r²SCAN+rVV10 run on C16H16FNO3 (space group P21) finished: ⟨V_Bader⟩(C) = 9.8 Å^3, ⟨V_Bader⟩(H) = 6.4 Å^3, ⟨V_Bader⟩(O) = 13.2 Å^3, ⟨V_Bader⟩(N) = 16.2 Å^3, ⟨V_Bader⟩(F) = 17.0 Å^3